Within r2SCAN meta-GGA, K$_{2}$CoF$_{2}$Br$_{2}$ [#12] (+2% biaxial strain in the (001) plane, other dimensions held) is found to have a softest optical mode frequency at q = 0 (negative if unstable) of 62.22 cm-1.

Within r2SCAN meta-GGA, Ti5V3 [P4/mmm] is found to have an electronic DOS in a window of about ±0.2 eV centered on the Fermi energy of 1.950 states/eV per atom.

TiRhAl$_{2}$ intermetallic [#123] (on the lattice of TiAgAl2) was studied in WC, where its electronic DOS in a window of about ±0.2 eV centered on the Fermi energy equals 0.688 states/eV per atom and its average v$_{F}$ equals 3.488 10⁵ m/s.

Cs$_{2}$ZnF$_{5}$ (cesium zinc fluoride) [#123] (-2% biaxial strain in the (001) plane) was studied in HSE06 hybrid DFT (remark: without LO-TO splitting), where its highest-frequency Γ mode without LO–TO splitting equals 480 cm-1.

Within MACE-MPA-0 (machine-learned potential), ZnSnP2 [R3m] is found to have a cell volume per atom of 23 A^3/atom.

arsenopyrite-type RuSbTe was studied in DFT (PBEsol), where its computed lowest direct bandgap equals 0.963 eV. As measured, RuSbTe (P21/c) has a band gap of 0.5 eV.

Within PET-OMAD-S (machine-learned potential), La$_{4}$Ag$_{3}$Zn intermetallic [#123] is found to have a VRH shear modulus G of 11.35 GPa, a VRH Young's modulus of 31.72 GPa, a single-crystal elastic constant C11 of 64.49 GPa, a single-crystal elastic constant C12 of 56.24 GPa, a single-crystal elastic constant C13 of 48.30 GPa and a single-crystal elastic constant C33 of 49.48 GPa.

FeCo$_{4}$Pd intermetallic [#156] (on the lattice of FeCo4Ni) was studied in r2SCAN meta-GGA, where its avg. NN distance r$_{NN}$ equals 2.441 Å and its mean distance d$_{avg}$ of the 12 nearest atoms from the Pd site equals 2.541 Å.

InAl$_{3}$P$_{3}$As [#25] (at 4.5 GPa) was studied in DFT (PBEsol), where its cell volume per atom equals 21 A^3/atom.

Within DFT (PBEsol), SrMgAuAg intermetallic [#160] is found to have a (ρλ)_avg over directions of 13.23 10⁻¹⁶ Ω m², a basal-plane resistivity scaling figure of merit (ρ$_{0λ}$) of 11.03 10⁻¹⁶ Ω m², a ρλ along the c-axis of 22.05 10⁻¹⁶ Ω m², a ν (Hill average) of 0.286, a speed of sound (longitudinal, polycrystalline) of 3.211 km/s and a transverse acoustic velocity v$_{T}$ in polycrystalline form of 1.758 km/s.

Within TM, ZrNbMoRu intermetallic [#216] is found to have an electronic DOS in a window of about ±0.2 eV centered on the Fermi energy of 0.816 states/eV per atom and an average v$_{F}$ of 4.043 10⁵ m/s.

Within DFT (PBEsol), TaRuRhNi [Pmmm] is found to have a softest optical mode frequency at q = 0 (negative if unstable) of 133.3 cm-1, an electron-phonon coupling parameter of 0.323 and an electron mean free path at 300 K of 6.980 nm.

Within PET-OMat-S (machine-learned potential), MgYCo$_{4}$ intermetallic [#216] is found to have a cell volume per atom of 14 A^3/atom.

Within optPBE-vdW, ilmenite-type ZnGeO$_{3}$ is found to have a cell volume per atom of 10 A^3/atom.

ZrCo$_{3}$B (zirconium cobalt boride) [#221] was studied in MACE-MPA-0 (machine-learned potential), where its formation energy per atom equals -0.4 eV per atom.

Mo$_{2}$Si (molybdenum silicide) [#140] (+5.4% shear strain between [100] and [001]) was studied in r2SCAN+rVV10, where its electronic DOS in a window of about ±0.2 eV centered on the Fermi energy equals 0.742 states/eV per atom.

Within HSE06 hybrid DFT, Ca$_{2}$NiAuN (calcium nickel gold nitride) [#123] is found to have a cell volume per atom of 18 A^3/atom.

Within HSE06 hybrid DFT, Ca$_{2}$CdZnSe$_{2}$S$_{2}$ [#5] is found to have a softest optical mode frequency at q = 0 (negative if unstable) of 60.22 cm-1.

Within MACE-MPA-0 (machine-learned potential), GdCuOSe [P4/nmm] (remark: without LO-TO splitting) is found to have a highest-frequency Γ mode without LO–TO splitting of 473 cm-1.

Within DD-RSH-CAM, CaMg$_{5}$Se$_{6}$ (calcium magnesium selenide) [#12] (at 8 GPa) is found to have a computed lowest direct bandgap of 4.119 eV.

TiCu2Si [P4/mmm] was studied in OFR2, where its electronic DOS in a window of about ±0.2 eV centered on the Fermi energy equals 0.592 states/eV per atom and its average v$_{F}$ equals 3.723 10⁵ m/s.

Hf$_{2}$TiSe$_{3}$Te$_{3}$ [#156] (at 1.5 GPa) was studied in HSE06+D3(BJ), where its cell volume per atom equals 24 A^3/atom.

CaSrGaSi (calcium strontium gallium silicide) [#38] was studied in mBEEF (remark: doubtful), where its average v$_{F}$ equals 4.241 10⁵ m/s.

Within r2SCAN+rVV10, Sc$_{2}$FeRuIn$_{2}$ intermetallic [#38] (+3.6% uniaxial strain along [100]) is found to have a computed lowest direct bandgap of 0.329 eV.